{"compound": "Sc₂TeSe₃", "space_group": "P1", "method": "r2SCANh", "calculated minimum direct band gap [eV]": 1.239}